Calculated properties

HSE06 on r2SCAN geometries run on low-density a-InGaZnO₄ model with ρ = 5.53 g·cm⁻³, O atom (bonded to 1 In, 1 Ga and 1 Zn; 3.09 Å from the defect) at interstitial H (charge +1; as a hydroxyl; nearest metals Ga at 2.3 Å, Zn at 2.6 Å, Zn at 2.9 Å, Zn at 3.6 Å and Zn at 3.6 Å) (remark: such values missed their lab check; a learned potential made the glass; includes a lasting rearrangement of the glass) finished: quadrupole coupling C_Q of ¹⁷O = 4.88 MHz